Calculated properties

- bare molybdenum(110), reaction CoCp2 → C10H9Co* + H* (by C-H scission; CoCp2 = bis(cyclopentadienyl)cobalt), supercell area 1.12 nm², p$_{gas}$ = 10 Pa: transition-state theory on rev-vdW-DF2//r²SCAN+rVV10 (remark: this method missed its lab check on sticking probabilities; crowded by its periodic images; the adsorbed molecule has a nearly broken bond) log10 of the net rate per site in s⁻¹ at 150 °C, ignoring competing reactions 4.3, log10 of the net rate per site in s⁻¹ at 250 °C, ignoring competing reactions 4.2, log10 of the net rate per site in s⁻¹ at 350 °C, ignoring competing reactions 4.2, log10 of the net rate per site in s⁻¹ at 450 °C, ignoring competing reactions 4.2
- bare cubic TaN(100), distorted, reaction C2H3O2* → CH3* + CO2 at a full inhibitor layer of acetic acid (bound by AcOH → C2H3O2* + ½ H2; 5.2 per nm²), 1.54 nm² cell: r²SCAN+rVV10 (remark: this method missed its lab check on layers' densities and losses; a structure isn't fully relaxed; the ideal slab's distortion is peculiar to this cell) energy change of reaction, with the gaseous product released from the surface 2.82 eV, E$_{des}$ of the gaseous product 0.68 eV
- OH-terminated hexagonal La$_{2}$O$_{3}$(0001) at a coverage of 10.0 OH nm⁻², reaction [C4H9S]* + MoO2Cl2 → Cl* + [C4H9S]MoO2Cl at a full inhibitor layer of butanethiol (bound by BuSH + OH* → C4H9S* + H2O; 5.8 per nm²), supercell area 1.20 nm², p$_{gas}$ = 10 Pa: transition-state theory on r²SCAN+rVV10 (remark: not checked against measurements; from a constrained structure, not a true saddle; in the adsorbed product the ligand only bridges to the surface; other bonds change too; the constraint may raise the top; the slab has a lower form; the surface has many forms, and lower ones may exist; with estimated vibrations) log10 of the net rate per site in s⁻¹ at 250 °C, ignoring competing reactions -10.5, log10 of the net rate per site in s⁻¹ at 400 °C, ignoring competing reactions -8.5, log10 of the net rate per site in s⁻¹ at 550 °C, ignoring competing reactions -7.1
- amorphous Al2O3 with 7.2 OH per nm², reaction C10H23Si* + H2 → C10H24Si + H* at a full inhibitor layer of (dimethylamino)dimethyl(octyl)silane (bound by SiMe2(nOct)(NMe2) + H* → SiC10H23* + C2H7N; 2.7 per nm²), 1.11 nm² cell, gas at 10 Pa: transition-state theory on HSE06-D3(BJ)//r²SCAN+rVV10 (remark: r2SCAN+rVV10 missed its lab check on layers' densities and losses; a lower path may exist; crowded by its periodic images; includes a surface proton's move; one patch of a glass that a learned potential made; other bonds change too; the slab has a lower form; with estimated vibrations) log10 of the rate constant from the adsorbed state in s⁻¹ at 250 °C -11.2
- clean TiN(100), reaction SiMe2(nOct)(NMe2) → C12H28NSi* + H* (by C-H scission, with the H going to the surface's N; SiMe2(nOct)(NMe2) = (dimethylamino)dimethyl(octyl)silane), 1.78 nm² supercell: r²SCAN+rVV10 (remark: not checked against measurements) reaction energy to the adsorbed products, relative to the separated reactants -0.81 eV
- a-HfO$_{2}$ with 6.7 F/nm², HfCl4 adsorbed on a full inhibitor layer of aniline (bound by aniline → aniline*; 3.3 per nm²), less one molecule per cell,, 1.19 nm² supercell: r²SCAN+rVV10 (remark: it binds more strongly between the inhibitors; one patch of a glass that a learned potential made; the slab has a lower form) d$_{min}$(Hf_molecule–O_surface) 2.21 Å, d$_{min}$(Cl_molecule–Hf_surface) 2.57 Å, d$_{min}$(Hf_molecule–F_surface) 2.01 Å, Δz of the precursor's Hf from the undisturbed layer's top heavy atom, positive above it -2.7 Å, adsorbate net charge from Bader analysis -0.05 e
- bare Ru(0001), reaction CCTBA → C12H9Co2O6* + H* (by C-H scission; CCTBA = dicobalt hexacarbonyl tert-butylacetylene) at a full inhibitor layer of (dimethylamino)trimethylsilane (bound by SiMe3(NMe2) → SiC5H14N* + ½ H2; 1.9 per nm²), less one molecule per cell,, 1.57 nm² cell: rev-vdW-DF2//r²SCAN+rVV10 (remark: not checked against measurements; an unconfirmed saddle) apparent barrier (transition state vs. separated reactants) -6.51 eV, reaction barrier from the adsorbed state 0.16 eV, transition-state destabilization by the inhibitor (positive if raised), inhibited minus uninhibited surface at their respective best sites -0.40 eV
- a-SiO$_{2}$ with a surface OH coverage of 4.1 per nm², bis(ethylcyclopentadienyl)ruthenium adsorbed on a full inhibitor layer of (tert-butyl)(dimethylamino)dimethylsilane (bound by SiMe2(tBu)(NMe2) + H* → SiC6H15* + C2H7N; 2.1 per nm²), less one molecule per cell,, 1.45 nm² supercell: transition-state theory on r²SCAN+rVV10 (remark: not checked against measurements; one patch of a glass that a learned potential made; the slab has a lower form; with estimated vibrations) molecular desorption activation energy from the local Arrhenius slope at 250 °C 0.79 eV, lg(A/s⁻¹) for desorption of the undissociated molecule, T = 250 °C 18.2, decadic logarithm of the molecular desorption rate constant in s⁻¹ at 150 °C 8.8, decadic logarithm of the molecular desorption rate constant in s⁻¹ at 250 °C 10.6, decadic logarithm of the molecular desorption rate constant in s⁻¹ at 350 °C 11.8
- W(110) with a (2×1) overlayer of 0.5 ML O in threefold hollow sites, reaction [C4H9S]* + Hf(NMe2)4 → NMe2* + [C4H9S]Hf(NMe2)3 (Hf(NMe2)4 = tetrakis(dimethylamido)hafnium) at a full inhibitor layer of butanethiol (bound by BuSH → C4H9S* + ½ H2; 5.3 per nm²), supercell area 1.70 nm², p$_{gas}$ = 10 Pa: transition-state theory on rev-vdW-DF2//r²SCAN+rVV10 (remark: not checked against measurements; an inhibitor lifts off the surface, over an unknown barrier; from a constrained structure, not a true saddle; with estimated vibrations) log10 of the rate constant from the adsorbed state in s⁻¹ at 250 °C -52.2
- amorphous Si$_{3}$N$_{4}$ surface with 4.3 F atoms and 4.3 NH groups per nm², bis(cyclopentadienyl)ruthenium adsorbed, 1.16 nm² supercell: transition-state theory on HSE06-D3(BJ)//r²SCAN+rVV10 (remark: not checked against measurements; one patch of a glass that a learned potential made; the slab has a lower form) molecular desorption activation energy from the local Arrhenius slope at 250 °C 0.66 eV, decadic logarithm of the molecular desorption rate constant in s⁻¹ at 150 °C 8.5, decadic logarithm of the molecular desorption rate constant in s⁻¹ at 250 °C 10.1, decadic logarithm of the molecular desorption rate constant in s⁻¹ at 350 °C 11.1, decadic logarithm of the molecular desorption rate constant in s⁻¹ at 450 °C 11.8
- bare Cu(111), reaction [C4H7O2]* + HfCl4 → Cl* + [C4H7O2]HfCl3* at a full inhibitor layer of butanoic acid (bound by nPrCOOH → C4H7O2* + ½ H2; 6.1 per nm²), less one molecule per cell,, 1.48 nm² cell: rev-vdW-DF2//r²SCAN+rVV10 (remark: not checked against measurements) reaction energy to the adsorbed products, relative to the separated reactants -1.09 eV
- wurtzite CoO(0001) with 5.7 bridging OH per nm² (a model of cobalt's native oxide), carrying the product of MoOF4 → MoOF3* + F*, reaction MoOF3* + H2 → MoHOF2* + HF, 1.40 nm² cell: rev-vdW-DF2//r²SCAN+rVV10 (remark: not checked against measurements; a lower path may exist; a spin crossing wasn't calculated; the precursor's own reaction is doubtful; the products lie above the transition state; the saddle covers only part of the step; this method nearly closes the oxide's gap) reaction barrier from the adsorbed state 1.06 eV, apparent barrier (transition state vs. separated reactants) 0.97 eV
- bare Co(0001), reaction Ru(tmm)(CO)3 → C7H5O3Ru* + H* (by C-H scission; Ru(tmm)(CO)3 = tricarbonyl(trimethylenemethane)ruthenium) at a full inhibitor layer of trimethoxy(propyl)silane (bound by Si(nPr)(OMe)3 → SiC6H15O3* + ½ H2; 1.4 per nm²), 1.47 nm² cell: optB88-vdW//r²SCAN+rVV10 (remark: not checked against measurements; the inhibitors move aside, over an unknown barrier; the top may be a constrained point on the way into the layer) apparent barrier (transition state vs. separated reactants) 0.06 eV, transition-state destabilization by the inhibitor (positive if raised), inhibited minus uninhibited surface at their respective best sites 2.02 eV
- hydroxylated monoclinic ZrO2(-111), with 4.5 bridging OH per nm², carrying the product of O-H* + Ru(PhEt)(Et-chd) → O-Ru(PhEt)(Et-chd·H)*, H2 adsorbed, 1.33 nm² supercell: HSE06-D3(BJ)//r²SCAN+rVV10 (remark: not checked against measurements) molecular adsorption energy (negative if bound) -0.23 eV